Task: estimate the r2SCAN+rVV10 result for orthorhombic CsAuPuSe3 (Cmcm).
Answer: quadrupole coupling size (Au) 153 MHz and highest NQR line (Au) 76.9 MHz

Task: estimate the DFT-r2SCAN result for tetragonal Sc2IrAgC (P4/mmm).
Answer: quadrupole coupling size (Ir) 1167 MHz and highest NQR line (Ir) 584 MHz

Task: estimate the DFT-r2SCAN result for tetragonal Mo2CoB2 (P4/mbm).
Answer: quadrupole coupling size (Co) 37.9 MHz, highest NQR line (Co) 7.71 MHz, field gradient Vzz (B) -0.30 ×10²¹ V/m², field gradient's asymmetry (B) 0.07, quadrupole coupling size (B) 0.295 MHz and highest NQR line (B) 0.147 MHz

Task: estimate the DFT-r2SCAN result for SrIr3Zn2 (P6/mmm).
Answer: quadrupole coupling size (Ir) 463 MHz and highest NQR line (Ir) 234 MHz

Task: estimate the DFT-r2SCAN result for hexagonal Mg3IrGa3Ge2 (P-62m).
Answer: quadrupole coupling size (Ir) 244 MHz and highest NQR line (Ir) 122 MHz

Task: estimate the DFT-r2SCAN result for orthorhombic Zr2RuPt5 (Pbam).
Answer: quadrupole coupling size (Ru) 38.3 MHz and highest NQR line (Ru) 11.5 MHz

Task: estimate the DFT-r2SCAN result for tetragonal Ti3Mo2Au (P4/mmm).
Answer: quadrupole coupling size (Au) 378 MHz and highest NQR line (Au) 189 MHz

Q: What does r2SCAN+rVV10 give for tetragonal Fr2AgAuCl6 (I4/mmm)?
A: The quadrupole coupling size (Au) is 52.3 MHz and the highest NQR line (Au) is 26.2 MHz.

Q: What does DFT-r2SCAN give for orthorhombic FeRhIrPt (Pmmm)?
A: The quadrupole coupling size (Ir) is 115 MHz, the highest NQR line (Ir) is 60.8 MHz, the field gradient Vzz (Pt) is -6.10 ×10²¹ V/m² and the field gradient's asymmetry (Pt) is 0.64.

Q: What does r2SCAN+rVV10 give for Ti3IrS8 (R-3m)?
A: The quadrupole coupling size (Ir) is 387 MHz and the highest NQR line (Ir) is 194 MHz.

Task: estimate the r2SCAN+rVV10 result for orthorhombic NaHgAuSe2 (Pccm).
Answer: quadrupole coupling size (Hg) 108 MHz, highest NQR line (Hg) 54.2 MHz, field gradient Vzz (Au) -54.6 ×10²¹ V/m², field gradient's asymmetry (Au) 0.01, quadrupole coupling size (Au) 722 MHz and highest NQR line (Au) 361 MHz

Task: estimate the DFT-r2SCAN result for KAu(IO3)4 (P1).
Answer: quadrupole coupling size (Au) 179 MHz and highest NQR line (Au) 90.2 MHz

Q: What does r2SCAN+rVV10 give for monoclinic NaIrH2Cl8 (C2/m)?
A: The quadrupole coupling size (Ir) is 563 MHz and the highest NQR line (Ir) is 281 MHz.

Task: estimate the DFT-r2SCAN result for monoclinic RuIr2Te6 (C2/m).
Answer: quadrupole coupling size (Ir) 221 MHz and highest NQR line (Ir) 118 MHz

Q: What does DFT-r2SCAN give for tetragonal Sc2IrAl8 (P4/mmm)?
A: The quadrupole coupling size (Ir) is 124 MHz and the highest NQR line (Ir) is 62.2 MHz.

Task: estimate the DFT-r2SCAN result for PdAu2In2 (R-3m).
Answer: quadrupole coupling size (Au) 34.4 MHz and highest NQR line (Au) 17.2 MHz

Q: What does DFT-r2SCAN give for tetragonal CaIr4In2Sn4 (I-42m)?
A: The quadrupole coupling size (Ir) is 227 MHz and the highest NQR line (Ir) is 124 MHz.

Q: What does DFT-r2SCAN give for rhombohedral SrAu2Ga (R-3m)?
A: The quadrupole coupling size (Au) is 299 MHz and the highest NQR line (Au) is 150 MHz.

Q: What does DFT-r2SCAN give for cubic Ca3Ir4Ga4 (I-43m)?
A: The quadrupole coupling size (Ir) is 330 MHz and the highest NQR line (Ir) is 165 MHz.

Q: What does DFT-r2SCAN give for orthorhombic ZrNiRhAu (Pmmm)?
A: The quadrupole coupling size (Au) is 131 MHz and the highest NQR line (Au) is 66.6 MHz.

Q: What does DFT-r2SCAN give for Li4AlIrO6 (C2)?
A: The quadrupole coupling size (Ir) is 531 MHz and the highest NQR line (Ir) is 272 MHz.

Q: What does DFT-r2SCAN give for monoclinic ScAuSb2 (Cm)?
A: The quadrupole coupling size (Au) is 156 MHz and the highest NQR line (Au) is 79.3 MHz.

Q: What does DFT-r2SCAN give for orthorhombic NbV2Ir (Ama2)?
A: The quadrupole coupling size (Ir) is 26.6 MHz and the highest NQR line (Ir) is 13.3 MHz.

Q: What does r2SCAN+rVV10 give for trigonal RbHg2UCl6 (P-3m1)?
A: The quadrupole coupling size (Hg) is 20.3 MHz and the highest NQR line (Hg) is 10.1 MHz.

Task: estimate the r2SCAN+U result for monoclinic Ag2FeSbO6 (P2_1/c).
Answer: quadrupole coupling size (Sb) 86.7 MHz and highest NQR line (Sb) 23.5 MHz

Task: estimate the r2SCAN+U+rVV10 result for triclinic KHg2MnCl8 (P-1).
Answer: quadrupole coupling size (Hg) 169 MHz, highest NQR line (Hg) 87.7 MHz, field gradient Vzz (Mn) -0.95 ×10²¹ V/m², field gradient's asymmetry (Mn) 0.96, quadrupole coupling size (Mn) 7.59 MHz and highest NQR line (Mn) 2.02 MHz

Q: What does DFT-r2SCAN give for orthorhombic Sr2RuIrIn4 (Amm2)?
A: The quadrupole coupling size (Ir) is 205 MHz and the highest NQR line (Ir) is 109 MHz.

Task: estimate the DFT-r2SCAN result for orthorhombic Zr2NiIr (Amm2).
Answer: quadrupole coupling size (Ir) 468 MHz and highest NQR line (Ir) 237 MHz

Q: What does DFT-r2SCAN give for tetragonal BaAu4Al4 (P4_2/nmc)?
A: The quadrupole coupling size (Au) is 221 MHz and the highest NQR line (Au) is 111 MHz.

Q: What does DFT-r2SCAN give for rhombohedral Na6OsO6 (R-3)?
A: The quadrupole coupling size (Os) is 439 MHz and the highest NQR line (Os) is 220 MHz.

Q: What does DFT-r2SCAN give for tetragonal Sr2Pt4AuSi3 (P-4m2)?
A: The quadrupole coupling size (Au) is 98.7 MHz and the highest NQR line (Au) is 49.3 MHz.

Q: What does DFT-r2SCAN give for tetragonal BaIrPdGa2 (P4/nmm)?
A: The quadrupole coupling size (Ir) is 240 MHz and the highest NQR line (Ir) is 120 MHz.